First-principles data

tetragonal CaCu5O6 [P42/mmc] | r2SCAN+U | cell volume per atom 10.9 Å³ per atom
orthorhombic BiFe2SbO6 [Cmc21] | r2SCAN+U | cell volume per atom 13.6 Å³ per atom
orthorhombic GaGe3Sb [Imma] | r2SCAN+rVV10 | cell volume per atom 25.1 Å³ per atom
HfTiC [P4/mmm] | r2SCAN | cell volume per atom 14.8 Å³ per atom